Simulation summary

DFT (r2SCAN) gives Hf2ZrCu (P4/mmm) an interband imaginary permittivity ε″ at 0.5 eV of 83, an interband imaginary permittivity ε″ at 0.75 eV of 55, an interband imaginary permittivity ε″ at 1 eV of 50, an interband imaginary permittivity ε″ at 1.25 eV of 39, an interband imaginary permittivity ε″ at 1.5 eV of 31 and an interband imaginary permittivity ε″ at 2 eV of 22.

r2SCAN+rVV10 gives NbSe3 (P2_1/m) a resistivity–mean free path product along the worst axis of 721 ×10⁻¹⁶ Ω m².

DFT (r2SCAN) predicts that Pt9AuGa2 (P4/mmm) has a Pt 5d PDOS at EF (states/eV/Pt atom) of 1.02, an Au 5d PDOS at EF (states/eV/Au atom) of 0.46, a Ga 4s PDOS at EF (states/eV/Ga atom) of 0.20 and a Ga 4p PDOS at EF (states/eV/Ga atom) of 0.13.

DFT (r2SCAN) predicts that MgIrSn2 (Cmcm) has a nearest-neighbour bond length d(Ir–Sn) of 2.73 Å and a nearest-neighbour bond length d(Mg–Ir) of 2.82 Å.

r2SCAN+rVV10 predicts that PuCl6 (R-3) has a μ_0M_s of 0.12 T.

DFT (r2SCAN) gives LaIr2In7 (I4/mmm) a rigidity modulus of 37.9 GPa, a tensile modulus of 98.7 GPa, a transverse contraction ratio of 0.30, a ρ of 9.37 g/cm^3, a modulus of hydrostatic compression of 83.1 GPa and an elastic anisotropy index Aᵁ of 0.07.

DFT (r2SCAN) predicts that the 99Ru Mössbauer parameters of Ag3RuF6 (P2_1/c) has a Ru isomer shift relative to Ru metal of -0.78 mm/s, a quadrupole coupling eQV_zz at the Ru site of -1.68 mm/s, an electric field gradient Vzz at Ru of -21.6 ×10²¹ V/m² and an EFG asymmetry (Ru) of 0.02.

r2SCAN+rVV10 predicts that TcSbO2F8 (P2_1/c) has a ρ of 4.01 g/cm^3.